compound & space group & functional & V/N [A^3/atom] \\
\hline
As2Cl9Rb3 & No. 164 & r2SCAN+rVV10 & 27.6 \\
FeRh14V & No. 123 & r2SCAN & 13.6 \\